DFT results

Pd2Si (space group P-62m), dilute Sb solute by r2SCAN (remark: it replaces Si) -> change of volume 10.5 Å³ per solute atom
Ba4Rh3NbO12 (space group R-3m), dilute Cu solute by r2SCAN (remark: it replaces Rh) -> change of volume 0.4 Å³ per solute atom, solute moment 0.9 μB
La5Ir2 (space group C2/c), dilute Ga solute by r2SCAN (remark: it replaces Ir) -> change of volume 6.8 Å³ per solute atom